Calculated properties

compound & space group & method & result \\
\hline
B19 TiAu & Pmma & r²SCAN & density 12.06 g/cm³; energy above competing phases -23 meV/atom; cohesive energy 4.53 eV/atom; states at Fermi level 0.76 per eV per atom \\
pyrochlore Lu$_{2}$Ge$_{2}$O$_{7}$ & - & r²SCAN & electronic permittivity 4.11; lowest optical vibration at Γ 50 cm⁻¹; highest vibration at Γ, with the longitudinal shift 774 cm⁻¹ \\